beta-Ga2O3 (space group C2/m), N on O's site, on the O site with 3 Ga neighbours at a mean 1.91 Å, net spin 0 μB at charge +3 and 1 μB at charge +2, in a metastable form at charge +3 by HISS (remark: one charge is never the lowest (negative U); a lower electronic state was found; such values missed their lab check) => vertical emission energy if radiative (electron capture at charge +3) 2.52 eV
m-ZrO2, Te_O center, O site with Zr coordination number 4 and average bond distance 2.21 Å, supercell moment 1 μB for charge +5, 0 μB for charge +4, metastable atomic arrangement for charge +4 by HSE06 (remark: it has rearranged away from the named sites; one charge is never the lowest (negative U); an unsure charge correction; the host also self-traps holes; such energies were too low in their lab check) => vertical emission energy if radiative (hole capture at charge +4) 0.44 eV, vertical photoionization energy (hole release from charge +5) 2.24 eV
wurtzite GaN (space group P63mc), Co on Ga's site, net spin 4 μB at charge 0 and 3 μB at charge -1 by r2SCAN (remark: such energies were too low in their lab check) => vertical emission energy if radiative (electron capture at charge 0) 0.69 eV, vertical photoionization energy (electron release from charge -1) 1.53 eV, vertical emission energy if radiative (hole capture at charge -1) 0.84 eV, vertical photoionization energy (hole release from charge 0) 1.68 eV
baddeleyite-type HfO2, Re_Hf center, total magnetization (μB): 1 for q = +2, 2 for q = +1 by DD-r²SCAN (remark: the host also self-traps holes; such values missed their lab check) => vertical emission energy if radiative (hole capture at charge +1) 1.13 eV, vertical photoionization energy (hole release from charge +2) 3.15 eV
β-Si3N4, Hg_Si center, total magnetization (μB): 1 for q = -1, 0 for q = -2 by HSE06 (remark: such energies were too low in their lab check) => vertical emission energy if radiative (electron capture at charge -1) 3.66 eV, vertical photoionization energy (electron release from charge -2) 4.76 eV, vertical emission energy if radiative (hole capture at charge -2) 1.01 eV, vertical photoionization energy (hole release from charge -1) 2.11 eV
A-type La2O3, Al_La center, total magnetization (μB): 1 for q = +1, 0 for q = 0 by HSE06 (remark: such energies were too low in their lab check) => vertical emission energy if radiative (electron capture at charge +1) 3.35 eV
alpha-Ge, Sb_Ge-V_Ge pair, total magnetization (μB): 2 for q = -1, 1 for q = -2 by HISS (remark: the spin is unsure; such values missed their lab check) => vertical emission energy if radiative (electron capture at charge -1) 0.33 eV, vertical photoionization energy (electron release from charge -2) 0.60 eV, vertical emission energy if radiative (hole capture at charge -2) 0.47 eV, vertical photoionization energy (hole release from charge -1) 0.73 eV
alpha-quartz SiO2 (space group P3_221, No. 154), V_O-V_Si pair, total magnetization (μB): 0 for q = +2, 1 for q = +1, metastable minimum for q = +2 by HISS (remark: a lower electronic state was found; it has rearranged away from the named sites; one charge is never the lowest (negative U); an unsure charge correction; such values missed their lab check) => vertical emission energy if radiative (electron capture at charge +2) 2.99 eV, vertical photoionization energy (hole release from charge +2) 5.99 eV
c-Si, Au_Si-F_i pair, total magnetization (μB): 1 for q = +1, 2 for q = 0 by HISS (remark: it has rearranged away from the named sites; the spin is unsure; such values missed their lab check) => vertical emission energy if radiative (electron capture at charge +1) 0.82 eV, vertical photoionization energy (electron release from charge 0) 1.06 eV, vertical emission energy if radiative (hole capture at charge 0) 0.37 eV, vertical photoionization energy (hole release from charge +1) 0.61 eV
zinc-blende SiGe, Hg_Si center, ordered compound, not a random alloy, M_tot(q = 0) = 2 μB, M_tot(q = -1) = 1 μB by HSE06 (remark: the spin is unsure; such energies were too low in their lab check) => vertical emission energy if radiative (electron capture at charge 0) 0.65 eV, vertical photoionization energy (electron release from charge -1) 0.84 eV, vertical emission energy if radiative (hole capture at charge -1) 0.25 eV, vertical photoionization energy (hole release from charge 0) 0.45 eV
cubic diamond (C), Mo_C center, total magnetization (μB): 0 for q = +2, 1 for q = +1 by DD-r²SCAN (remark: such values missed their lab check) => vertical emission energy if radiative (electron capture at charge +2) 4.78 eV, vertical photoionization energy (hole release from charge +2) 0.81 eV
α-Al2O3 (space group R-3c, No. 167), Ir_i center, total magnetization (μB): 1 for q = 0, 0 for q = -1, metastable minimum for q = 0 by r2SCAN (remark: one charge is never the lowest (negative U); such energies were too low in their lab check) => vertical emission energy if radiative (electron capture at charge 0) 1.31 eV, vertical photoionization energy (electron release from charge -1) 4.53 eV, vertical emission energy if radiative (hole capture at charge -1) 2.62 eV, vertical photoionization energy (hole release from charge 0) 5.84 eV
InGaZnO4 (space group P2/m), N on O's site next to a vacancy of O, with its cations ordered, on the O site with 2 Ga + 2 Zn neighbours at a mean 1.99 Å and the O site with 2 Ga + 2 Zn neighbours at a mean 1.99 Å, net spin 1 μB at charge +2 and 0 μB at charge +1, in a metastable form at charge +2 by r2SCAN (remark: the pair isn't bound at some charges; one charge would lose its carrier to a band; such energies were too low in their lab check) => vertical emission energy if radiative (electron capture at charge +2) 1.26 eV, vertical photoionization energy (hole release from charge +2) 0.53 eV
4H-SiC, Co_Si center, at a hexagonal (h) Si lattice site, total spin moment 1 μB in the 0 charge state and 2 μB in the -1 charge state, a metastable rather than ground state in the -1 charge state by HISS (remark: such values missed their lab check) => vertical emission energy if radiative (electron capture at charge 0) 1.95 eV, vertical photoionization energy (electron release from charge -1) 2.64 eV, vertical emission energy if radiative (hole capture at charge -1) 1.04 eV, vertical photoionization energy (hole release from charge 0) 1.73 eV
zircon-type HfSiO4, Al_Si center, total magnetization (μB): 1 for q = 0, 0 for q = -1 by DD-r²SCAN (remark: the same atoms are lower as another defect; such values missed their lab check) => vertical emission energy if radiative (electron capture at charge 0) 5.62 eV, vertical photoionization energy (electron release from charge -1) 8.30 eV, vertical emission energy if radiative (hole capture at charge -1) 0.29 eV, vertical photoionization energy (hole release from charge 0) 2.96 eV
HfZrO4 (space group Pc, No. 7), W_Hf center, total magnetization (μB): 2 for q = -2, 1 for q = -3 by HSE06 (remark: one charge is never the lowest (negative U); the host also self-traps holes; such energies were too low in their lab check) => vertical emission energy if radiative (hole capture at charge -3) 3.75 eV